Q: What does r²SCAN give for Li2NbO6Ta [R3] (remark: doubtful)?
A: The mean electron mass is 1.20 m_e.